{"formula": "bare amorphous InGaZnO4", "case": "surface Zn atom (bonded to 3 O, and to Cl of the adsorbate; 1.7 Å below the adsorbate-free surface's top heavy atom) beside intact adsorbed GaCl3, coverage 0.86 per nm²", "xc": "r2SCAN on r2SCAN+rVV10 geometries", "remark": "one small patch, and a learned potential made the glass; partly dissociated, with a bond stretched by over 18%", "Bader charge of Zn (ground state) [e]": 1.25, "Bader charge of Zn (with the core hole, counting its charge) [e]": 1.83}
{"formula": "hydroxylated wurtzite ZnO(0001), with 5.6 bridging OH per nm²", "case": "surface Zn atom (bonded to 3 O, and to S of the adsorbate; 1.1 Å below the adsorbate-free surface's top heavy atom) beside reacted H2S (split into SH (on Zn) and H (on O)), coverage 0.92 per nm²", "xc": "r2SCAN on r2SCAN+rVV10 geometries", "remark": "the slab has an unscreened polarization field; other products may be lower", "Bader charge of Zn (ground state) [e]": 1.18, "Bader charge of Zn (with the core hole, counting its charge) [e]": 1.73}